Relaxed structures from a DFT study of Fe on C's site in C (Fd-3m)

They can include metastable forms and reference structures, such as a clean host or a free molecule. Learned potentials proposed many of the starting structures, and made any amorphous part.

A periodic cell (C255Fe, charge -1, net moment 1 μB), relaxed in HSE06:
256
Lattice="-7.0907 7.0907 7.0907 7.0907 -7.0907 7.0907 7.0907 7.0907 -7.0907" pbc="T T T"
C 7.083 5.323 -5.318
C 6.2 4.433 -4.431
C 4.431 6.205 -4.431
C 3.545 3.546 -3.544
C 7.086 3.547 -3.546
C 5.316 5.319 -3.545
C 3.547 7.094 -3.544
C 2.661 2.659 -2.658
C 9.738 2.665 -2.66
C 4.431 4.432 -2.658
C 7.969 4.437 -2.66
C 2.664 6.21 -2.658
C 6.201 6.207 -2.658
C 4.432 7.978 -2.657
C 2.66 9.747 -2.658
C 3.546 1.773 -1.772
C 7.088 1.772 -1.772
C 10.613 1.763 -1.755
C 1.779 3.549 -1.769
C 5.317 3.542 -1.776
C 8.857 3.546 -1.773
C 3.547 5.321 -1.771
C 7.087 5.317 -1.775
C 1.774 7.093 -1.771
C 5.317 7.091 -1.771
C 3.545 8.863 -1.771
C 2.661 0.887 -0.885
C 6.202 0.887 -0.886
C 9.729 0.888 -0.868
C 0.905 2.657 -0.868
C 4.431 2.658 -0.886
C 7.972 2.658 -0.885
C 2.662 4.434 -0.883
C 6.202 4.423 -0.893
C 0.887 6.209 -0.883
C 4.433 6.204 -0.885
C 2.657 7.979 -0.885
C 3.544 0.005 -0.002
C 7.087 0.001 0.002
C 10.631 -0.004 0.006
C 1.782 1.775 0.01
C 5.317 1.773 0
C 8.852 1.77 0.01
C 0.002 3.549 0.006
C 3.547 3.545 0.002
C 7.09 3.541 -0.002
C 1.774 5.32 0.003
C 5.321 5.303 -0.012
C -0.002 7.093 0.002
C 3.547 7.094 0.006
C 1.756 8.867 -0.012
C 2.653 -0.878 0.884
C 6.201 -0.883 0.886
C 9.747 -0.888 0.89
C 13.291 -0.886 0.887
C 0.885 0.889 0.887
C 4.431 0.888 0.887
C 7.97 0.887 0.892
C 11.521 0.886 0.886
C -0.887 2.66 0.886
C 2.663 2.659 0.892
C 6.203 2.657 0.887
C 9.749 2.656 0.887
C 0.887 4.433 0.89
C 4.432 4.428 0.886
C 7.981 4.423 0.884
C -0.888 6.21 0.892
C 2.66 6.206 0.891
C 6.206 6.175 0.862
C 0.882 7.979 0.886
C 4.436 7.982 0.895
C 2.629 9.753 0.862
C 0.876 11.527 0.884
C 3.533 -1.757 1.769
C 7.087 -1.77 1.776
C 10.635 -1.774 1.775
C 1.766 0.007 1.773
C 5.316 0.002 1.773
C 8.861 0 1.775
C 12.406 0.001 1.773
C -0.002 1.774 1.773
C 3.546 1.774 1.776
C 7.087 1.771 1.776
C 10.636 1.771 1.773
C -1.772 3.544 1.773
C 1.773 3.545 1.775
C 5.318 3.543 1.773
C 8.868 3.539 1.773
C -0.001 5.319 1.775
C 3.546 5.316 1.776
C 7.101 5.302 1.769
C -1.772 7.093 1.776
C 1.769 7.093 1.776
C 5.342 7.053 1.753
C -0.004 8.864 1.773
C 3.507 8.888 1.753
C -1.775 10.634 1.776
C 1.756 10.647 1.769
C 6.199 -2.652 2.662
C 9.751 -2.658 2.661
C 2.615 -2.616 2.663
C 0.871 -0.872 2.66
C 4.427 -0.881 2.658
C 7.977 -0.884 2.661
C -0.891 0.89 2.66
C 2.656 0.889 2.66
C 6.202 0.887 2.661
C 9.75 0.886 2.66
C -2.657 2.655 2.66
C 0.884 2.659 2.66
C 4.431 2.658 2.661
C 7.977 2.656 2.66
C -0.887 4.43 2.66
C 2.657 4.429 2.661
C 6.207 4.426 2.658
C -2.657 6.203 2.66
C 0.883 6.203 2.661
C 4.435 6.197 2.662
C -0.888 7.978 2.661
C 2.65 7.981 2.662
C -2.659 9.749 2.661
C 0.88 9.753 2.658
C 3.491 -3.492 3.532
C 5.314 -1.768 3.547
C 8.873 -1.762 3.549
C 1.747 -1.748 3.543
C -0.009 0.008 3.545
C 3.542 0.004 3.545
C 7.09 0.001 3.547
C -1.774 1.773 3.546
C 1.77 1.774 3.546
C 5.317 1.773 3.545
C 8.864 1.771 3.546
C -3.539 3.537 3.545
C -0.004 3.542 3.547
C 3.544 3.544 3.547
C 7.091 3.542 3.545
C -1.772 5.317 3.546
C 1.761 5.307 3.549
C 5.32 5.313 3.547
C -3.543 7.089 3.545
C -0.002 7.09 3.547
C -1.774 8.863 3.545
C 1.767 8.866 3.547
C 7.112 -3.523 3.558
C 3.522 7.069 3.558
C 4.424 -2.649 4.431
C 7.996 -2.639 4.432
C 2.653 -0.879 4.431
C 6.204 -0.883 4.433
C 0.883 0.889 4.432
C 4.432 0.888 4.43
C 7.976 0.887 4.432
C -0.889 2.658 4.433
C 2.658 2.659 4.432
C 6.202 2.657 4.43
C -2.658 4.429 4.432
C 0.879 4.426 4.433
C 4.43 4.429 4.433
C 7.981 4.425 4.431
C -4.426 6.199 4.431
C -0.888 6.204 4.432
C 2.638 6.185 4.432
C 6.21 6.194 4.43
C -2.659 7.978 4.43
C 0.882 7.977 4.433
C -0.889 9.749 4.43
C 6.29 -4.344 4.522
C 4.343 7.89 4.522
C 7.112 -5.308 5.336
C 5.327 -3.523 5.336
C 3.543 -1.768 5.318
C 7.093 -1.765 5.322
C 1.773 0.002 5.316
C 5.317 0.002 5.318
C -0.002 1.773 5.32
C 3.548 1.772 5.315
C 7.086 1.773 5.315
C -1.774 3.544 5.32
C 1.769 3.543 5.32
C 5.316 3.544 5.318
C 8.861 3.543 5.316
C -3.544 5.319 5.316
C -0.004 5.315 5.32
C 3.541 5.31 5.322
C 7.091 5.313 5.318
C -5.314 7.09 5.318
C -1.774 7.094 5.315
C 1.764 7.087 5.322
C 5.307 7.069 5.336
C 6.203 -6.204 6.204
C 4.431 -4.432 6.204
C 2.659 -2.66 6.203
C 6.201 -2.639 6.222
C 0.888 -0.889 6.2
C 4.432 -0.883 6.206
C -0.886 0.885 6.206
C 2.666 0.887 6.198
C 6.203 0.887 6.204
C -2.661 2.66 6.206
C 0.886 2.657 6.206
C 4.431 2.658 6.204
C 7.968 2.658 6.198
C -4.435 4.434 6.2
C -0.889 4.432 6.206
C 2.656 4.427 6.207
C 6.202 4.428 6.206
C -2.659 6.212 6.198
C 0.881 6.202 6.207
C 4.433 6.185 6.222
C 7.088 -7.089 7.09
C 5.317 -5.318 7.089
C 3.546 -3.547 7.09
C 1.775 -1.776 7.089
C 5.32 -1.762 7.101
C 0.005 -0.007 7.083
C 3.549 0 7.089
C -1.774 1.773 7.097
C 1.787 1.769 7.078
C 5.317 1.773 7.091
C -0.004 3.542 7.097
C 3.545 3.543 7.093
C 7.085 3.545 7.089
C -3.553 3.552 7.083
C -5.323 5.321 7.089
C -1.778 5.333 7.079
C 1.769 5.315 7.094
C 5.314 5.308 7.101
C 4.434 -2.659 7.978
C 2.667 -0.891 7.974
C 0.915 0.883 7.953
C 4.432 0.887 7.978
C -0.893 2.654 7.985
C 2.662 2.657 7.976
C 6.202 2.659 7.978
C 0.883 4.43 7.982
C 4.431 4.426 7.983
C -2.663 4.461 7.953
C 0.037 1.748 8.844
C -1.798 3.583 8.844
C 3.551 -1.778 8.863
C 1.788 -0.011 8.86
C 3.547 1.771 8.864
C 1.774 3.543 8.866
C -0.719 0.718 9.644
C -2.828 2.826 9.645
C 2.664 0.883 9.749
C 2.673 -2.674 9.751
C 0.929 -0.93 9.754
C 0.893 2.655 9.752
Fe -1.773 1.772 10.533
C 1.797 -1.798 10.634
C 0.052 -0.054 10.623
C 1.776 1.77 10.638
C 0.895 0.88 11.521
C 0.884 -0.886 13.293

A periodic cell (C255Fe, charge +1, net moment 1 μB), relaxed in DD-r2SCAN (17.3% exact exchange):
256
Lattice="-7.0913 7.0913 7.0913 7.0913 -7.0913 7.0913 7.0913 7.0913 -7.0913" pbc="T T T"
C 6.202 6.203 -6.199
C 7.088 5.319 -5.317
C 5.317 7.09 -5.314
C 6.203 4.431 -4.431
C 4.431 6.204 -4.43
C 3.546 3.545 -3.545
C 7.088 3.545 -3.546
C 5.317 5.318 -3.545
C 3.546 7.093 -3.545
C 2.662 2.661 -2.657
C 9.74 2.657 -2.658
C 4.432 4.431 -2.659
C 7.974 4.432 -2.661
C 2.663 6.209 -2.658
C 6.204 6.204 -2.661
C 4.431 7.978 -2.66
C 3.546 1.773 -1.772
C 7.088 1.772 -1.772
C 1.781 3.55 -1.767
C 5.318 3.543 -1.775
C 8.86 3.546 -1.771
C 3.547 5.319 -1.774
C 7.09 5.316 -1.776
C 1.772 7.094 -1.774
C 5.318 7.09 -1.776
C 3.543 8.865 -1.776
C 10.608 1.768 -1.74
C 2.661 0.888 -0.884
C 6.202 0.887 -0.886
C 9.725 0.881 -0.859
C 0.909 2.665 -0.859
C 4.432 2.659 -0.886
C 7.973 2.657 -0.884
C 2.664 4.435 -0.883
C 6.204 4.426 -0.893
C 0.888 6.21 -0.883
C 4.432 6.203 -0.891
C 2.656 7.979 -0.891
C 0 -0.001 0.007
C 3.545 0.003 -0.001
C 7.087 0.001 0.002
C 10.63 -0.005 0.014
C 1.783 1.774 0.013
C 5.317 1.773 0.001
C 8.851 1.772 0.013
C 3.547 3.545 0.002
C 7.089 3.543 -0.001
C 0.004 3.551 0.014
C 1.774 5.32 0.003
C 5.318 5.307 -0.012
C -0.002 7.094 0.002
C 3.543 7.09 -0.006
C 1.76 8.865 -0.012
C 2.655 -0.881 0.884
C 6.202 -0.883 0.885
C 9.745 -0.89 0.894
C 0.887 0.888 0.892
C 4.431 0.888 0.887
C 7.97 0.886 0.894
C 11.52 0.884 0.894
C -0.886 2.661 0.894
C 2.665 2.66 0.894
C 6.203 2.658 0.887
C 9.747 2.658 0.892
C 0.889 4.436 0.894
C 4.433 4.429 0.885
C 7.979 4.426 0.884
C -0.887 6.211 0.894
C 2.659 6.206 0.887
C 6.209 6.181 0.86
C 0.882 7.98 0.885
C 4.431 7.977 0.871
C 2.634 9.756 0.86
C 0.88 11.526 0.884
C 5.322 7.064 1.741
C 3.517 8.869 1.741
C 3.54 -1.763 1.768
C 7.09 -1.77 1.772
C 10.636 -1.775 1.777
C 1.771 0.002 1.775
C 5.317 0.002 1.773
C 8.86 0 1.777
C 0 1.773 1.777
C 3.547 1.773 1.776
C 7.087 1.772 1.776
C 10.635 1.772 1.777
C -1.774 3.547 1.777
C 1.774 3.546 1.777
C 5.318 3.544 1.773
C 8.864 3.543 1.775
C -0.001 5.321 1.777
C 3.544 5.315 1.772
C 7.094 5.309 1.768
C -1.774 7.094 1.776
C 1.769 7.091 1.772
C -0.003 8.865 1.773
C -1.775 10.634 1.776
C 1.762 10.641 1.768
C 9.752 -2.659 2.662
C 2.638 -2.639 2.654
C 6.201 -2.65 2.659
C 0.881 -0.882 2.659
C 4.429 -0.882 2.658
C 7.977 -0.884 2.662
C -0.888 0.887 2.661
C 2.659 0.888 2.66
C 6.202 0.887 2.661
C 9.749 0.886 2.662
C -2.66 2.659 2.661
C 0.886 2.659 2.662
C 4.432 2.658 2.661
C 7.976 2.658 2.66
C -0.888 4.433 2.662
C 2.658 4.43 2.662
C 6.205 4.428 2.658
C -2.659 6.206 2.66
C 0.883 6.205 2.662
C 4.433 6.195 2.659
C -0.888 7.979 2.661
C 2.649 7.98 2.659
C -2.66 9.749 2.661
C 0.881 9.752 2.658
C 3.523 -3.524 3.544
C 7.111 -3.524 3.548
C 1.763 -1.764 3.545
C 5.317 -1.768 3.546
C 8.871 -1.764 3.547
C -0.003 0.002 3.546
C 3.545 0.002 3.546
C 7.09 0.002 3.547
C -1.774 1.773 3.546
C 1.772 1.773 3.546
C 5.317 1.773 3.546
C 8.862 1.773 3.546
C -3.545 3.544 3.546
C -0.003 3.544 3.547
C 3.545 3.544 3.547
C 7.09 3.544 3.546
C -1.774 5.319 3.546
C 1.763 5.31 3.547
C 5.317 5.313 3.546
C -3.545 7.091 3.546
C -0.003 7.091 3.547
C 3.523 7.07 3.548
C -1.774 8.864 3.546
C 1.766 8.864 3.546
C 4.433 -2.65 4.433
C 7.997 -2.639 4.439
C 2.658 -0.884 4.431
C 6.205 -0.882 4.434
C 0.886 0.886 4.431
C 4.432 0.887 4.431
C 7.976 0.887 4.432
C -0.888 2.659 4.431
C 2.659 2.658 4.432
C 6.202 2.658 4.431
C 9.749 2.659 4.431
C -2.661 4.433 4.431
C 0.881 4.427 4.433
C 4.429 4.428 4.434
C 7.977 4.43 4.431
C -4.431 6.205 4.431
C -0.889 6.206 4.432
C 2.638 6.185 4.439
C 6.201 6.195 4.433
C -2.66 7.979 4.431
C 0.881 7.976 4.434
C -0.888 9.749 4.431
C 6.32 -4.316 4.559
C 4.315 7.862 4.559
C 3.544 -1.77 5.32
C 7.094 -1.763 5.325
C 1.774 0 5.315
C 5.318 0.002 5.319
C 0 1.772 5.315
C 3.547 1.772 5.316
C 7.087 1.773 5.316
C -1.774 3.547 5.315
C 1.771 3.543 5.318
C 5.317 3.544 5.319
C 8.861 3.546 5.315
C -3.547 5.321 5.315
C -0.003 5.318 5.318
C 3.54 5.309 5.325
C 7.09 5.315 5.32
C -5.317 7.091 5.32
C -1.775 7.094 5.316
C 1.762 7.087 5.325
C 7.118 -5.314 5.351
C 5.322 -3.518 5.351
C 5.313 7.064 5.351
C 6.204 -6.205 6.221
C 4.431 -4.432 6.221
C 2.659 -2.661 6.205
C 6.209 -2.636 6.232
C 0.889 -0.89 6.198
C 4.433 -0.883 6.207
C -0.886 0.884 6.198
C 2.665 0.886 6.199
C 6.203 0.888 6.205
C -2.662 2.661 6.198
C 0.887 2.658 6.2
C 4.431 2.658 6.205
C 7.97 2.66 6.199
C -4.437 4.436 6.198
C -0.889 4.434 6.2
C 2.655 4.426 6.209
C 6.202 4.429 6.207
C -2.661 6.211 6.199
C 0.88 6.202 6.209
C 4.425 6.181 6.232
C 5.317 -5.319 7.102
C 3.543 -3.545 7.098
C 1.774 -1.775 7.09
C 5.318 -1.762 7.104
C 0.004 -0.005 7.079
C 3.547 0.001 7.09
C -1.774 1.773 7.082
C 1.783 1.772 7.079
C 5.317 1.773 7.092
C 0 3.547 7.085
C 3.545 3.543 7.094
C 7.087 3.545 7.09
C -3.552 3.551 7.079
C -5.322 5.32 7.09
C -1.775 5.33 7.079
C 1.77 5.316 7.094
C 5.316 5.307 7.104
C 4.432 -2.657 7.983
C 2.664 -0.889 7.975
C 0.909 0.881 7.952
C 4.432 0.887 7.978
C -0.887 2.659 7.962
C 2.661 2.657 7.976
C 6.202 2.659 7.978
C 0.884 4.431 7.979
C 4.43 4.425 7.985
C -2.666 4.456 7.952
C 0.027 1.768 8.832
C -1.778 3.573 8.832
C 3.547 -1.774 8.866
C 1.781 -0.004 8.859
C 3.546 1.772 8.864
C 1.775 3.546 8.864
C -0.772 0.771 9.625
C -2.776 2.775 9.625
C 0.905 -0.906 9.745
C 2.662 0.885 9.749
C 2.663 -2.664 9.751
C 0.895 2.657 9.75
C 1.78 -1.781 10.637
C 0.02 -0.021 10.636
Fe -1.774 1.773 10.638
C 1.777 1.773 10.637
C 0.895 0.889 11.525
C 0.884 -0.885 13.296

A periodic cell (C255Fe), relaxed in DD-r2SCAN (17.3% exact exchange):
256
Lattice="-7.0913 7.0913 7.0913 7.0913 -7.0913 7.0913 7.0913 7.0913 -7.0913" pbc="T T T"
C 6.203 6.203 -6.202
C 7.088 5.32 -5.318
C 5.317 7.091 -5.317
C 6.203 4.432 -4.431
C 4.432 6.205 -4.431
C 3.547 3.546 -3.545
C 7.089 3.546 -3.546
C 5.318 5.318 -3.545
C 3.548 7.094 -3.545
C 2.662 2.661 -2.658
C 9.742 2.658 -2.66
C 4.433 4.432 -2.659
C 7.974 4.433 -2.661
C 2.665 6.211 -2.659
C 6.204 6.205 -2.66
C 4.433 7.979 -2.66
C 2.659 9.75 -2.66
C 3.547 1.773 -1.772
C 7.089 1.772 -1.772
C 5.319 3.543 -1.776
C 8.861 3.545 -1.773
C 1.782 3.55 -1.768
C 3.548 5.32 -1.773
C 7.09 5.317 -1.776
C 1.774 7.094 -1.773
C 5.319 7.091 -1.774
C 3.545 8.865 -1.774
C 10.609 1.764 -1.745
C 2.662 0.888 -0.885
C 6.203 0.887 -0.886
C 9.727 0.884 -0.863
C 0.909 2.661 -0.863
C 4.433 2.659 -0.886
C 7.974 2.657 -0.885
C 2.664 4.435 -0.883
C 6.204 4.426 -0.893
C 0.889 6.21 -0.883
C 4.433 6.203 -0.889
C 2.657 7.979 -0.889
C -0.001 0 0.003
C 3.546 0.003 -0.002
C 7.088 0 0.002
C 10.631 -0.005 0.01
C 1.784 1.775 0.012
C 5.318 1.773 0
C 8.852 1.771 0.012
C 3.548 3.545 0.002
C 7.09 3.543 -0.002
C 0.004 3.55 0.01
C 1.775 5.321 0.002
C 5.32 5.307 -0.011
C -0.001 7.094 0.002
C 3.545 7.092 -0.003
C 1.761 8.866 -0.011
C 2.656 -0.881 0.884
C 6.203 -0.883 0.885
C 9.747 -0.889 0.892
C 0.887 0.888 0.89
C 4.432 0.888 0.887
C 7.971 0.886 0.893
C 11.521 0.885 0.89
C -0.886 2.661 0.89
C 2.665 2.659 0.893
C 6.204 2.658 0.887
C 9.749 2.657 0.89
C 0.889 4.435 0.892
C 4.433 4.429 0.885
C 7.98 4.426 0.884
C -0.887 6.211 0.893
C 2.66 6.206 0.888
C 6.206 6.182 0.864
C 0.883 7.979 0.885
C 4.432 7.978 0.879
C -0.888 9.75 0.887
C 2.636 9.752 0.864
C 0.88 11.526 0.884
C 5.327 7.064 1.746
C 3.518 8.873 1.746
C 3.54 -1.763 1.768
C 7.09 -1.77 1.773
C 10.637 -1.775 1.776
C 1.77 0.003 1.773
C 5.317 0.002 1.773
C 8.862 0 1.776
C 0 1.773 1.775
C 3.548 1.773 1.776
C 7.088 1.772 1.776
C 10.636 1.772 1.775
C -1.773 3.546 1.775
C 1.774 3.545 1.776
C 5.319 3.544 1.773
C 8.865 3.543 1.773
C -0.001 5.32 1.776
C 3.545 5.316 1.773
C 7.096 5.309 1.768
C -1.773 7.094 1.776
C 1.77 7.092 1.773
C -0.002 8.865 1.773
C -1.774 10.634 1.776
C 1.762 10.642 1.768
C 6.204 -2.651 2.66
C 9.753 -2.658 2.661
C 2.636 -2.636 2.657
C 0.879 -0.88 2.659
C 4.43 -0.883 2.658
C 7.979 -0.883 2.661
C -0.888 0.888 2.66
C 2.659 0.888 2.66
C 6.203 0.887 2.661
C 9.75 0.887 2.661
C -2.659 2.658 2.66
C 0.886 2.659 2.661
C 4.433 2.658 2.661
C 7.977 2.658 2.66
C -0.887 4.432 2.661
C 2.657 4.429 2.661
C 6.206 4.428 2.658
C -2.659 6.205 2.66
C 0.883 6.203 2.661
C 4.432 6.197 2.66
C -0.888 7.979 2.661
C 2.651 7.978 2.66
C -2.659 9.749 2.661
C 0.882 9.752 2.658
C 3.518 -3.518 3.537
C 1.761 -1.761 3.544
C 5.318 -1.769 3.546
C 8.875 -1.761 3.548
C -0.003 0.003 3.545
C 3.545 0.002 3.545
C 7.091 0.002 3.546
C -1.773 1.773 3.546
C 1.772 1.773 3.546
C 5.318 1.773 3.546
C 8.864 1.773 3.546
C -3.543 3.543 3.545
C -0.003 3.543 3.547
C 3.545 3.544 3.546
C 7.091 3.544 3.545
C -1.773 5.318 3.546
C 1.761 5.307 3.548
C 5.318 5.314 3.546
C -3.544 7.091 3.545
C -0.002 7.091 3.546
C -1.773 8.864 3.546
C 1.768 8.864 3.546
C 7.118 -3.518 3.555
C 3.518 7.064 3.555
C 4.432 -2.651 4.432
C 8 -2.636 4.434
C 2.657 -0.883 4.431
C 6.206 -0.883 4.434
C 0.886 0.887 4.431
C 4.433 0.887 4.431
C 7.977 0.888 4.432
C -0.888 2.658 4.431
C 2.659 2.658 4.432
C 6.203 2.658 4.431
C -2.659 4.432 4.431
C 0.879 4.426 4.432
C 4.43 4.428 4.434
C 7.979 4.429 4.431
C -4.43 6.203 4.431
C -0.888 6.205 4.432
C 2.636 6.182 4.434
C 6.204 6.197 4.432
C -2.659 7.979 4.431
C 0.882 7.976 4.434
C -0.888 9.749 4.431
C 6.313 -4.323 4.541
C 4.323 7.869 4.541
C 7.118 -5.309 5.346
C 5.327 -3.518 5.346
C 3.545 -1.77 5.318
C 7.096 -1.763 5.324
C 1.774 0 5.316
C 5.319 0.002 5.319
C 0 1.772 5.317
C 3.548 1.772 5.316
C 7.088 1.773 5.316
C -1.774 3.546 5.317
C 1.77 3.543 5.318
C 5.317 3.544 5.319
C 8.862 3.545 5.316
C -3.546 5.32 5.316
C -0.004 5.317 5.318
C 3.54 5.309 5.324
C 7.09 5.316 5.318
C -5.316 7.092 5.318
C -1.774 7.094 5.316
C 1.762 7.086 5.324
C 5.309 7.064 5.346
C 6.204 -6.204 6.213
C 4.432 -4.433 6.213
C 2.66 -2.661 6.204
C 6.206 -2.636 6.228
C 0.889 -0.889 6.2
C 4.433 -0.883 6.207
C -0.886 0.885 6.201
C 2.665 0.886 6.199
C 6.204 0.888 6.205
C -2.661 2.661 6.201
C 0.887 2.658 6.202
C 4.432 2.658 6.205
C 7.971 2.659 6.199
C -4.435 4.435 6.2
C -0.889 4.433 6.202
C 2.656 4.426 6.208
C 6.203 4.429 6.207
C -2.66 6.211 6.199
C 0.88 6.202 6.208
C 4.43 6.182 6.228
C 5.318 -5.319 7.096
C 3.545 -3.546 7.094
C 1.775 -1.775 7.089
C 5.32 -1.761 7.103
C 0.004 -0.005 7.082
C 3.548 0 7.09
C -1.773 1.773 7.087
C 1.784 1.771 7.08
C 5.318 1.773 7.091
C -0.001 3.545 7.089
C 3.545 3.543 7.093
C 7.088 3.545 7.09
C -3.551 3.55 7.082
C -5.321 5.321 7.089
C -1.775 5.33 7.08
C 1.77 5.316 7.094
C 5.316 5.307 7.103
C 4.433 -2.658 7.981
C 2.664 -0.889 7.975
C 0.909 0.884 7.955
C 4.433 0.887 7.978
C -0.888 2.658 7.97
C 2.662 2.658 7.976
C 0.884 4.431 7.979
C 4.432 4.426 7.984
C -2.662 4.455 7.955
C 0.027 1.764 8.837
C -1.783 3.573 8.837
C 3.548 -1.775 8.865
C 1.782 -0.005 8.859
C 3.547 1.772 8.864
C 1.775 3.545 8.865
C -0.778 0.777 9.642
C -2.769 2.768 9.642
C 0.909 -0.909 9.749
C 2.662 0.885 9.749
C 2.665 -2.666 9.751
C 0.894 2.658 9.751
C 1.784 -1.784 10.635
C 0.027 -0.027 10.628
Fe -1.773 1.773 10.637
C 1.776 1.773 10.637
C 0.894 0.887 11.523
C 0.884 -0.885 13.295
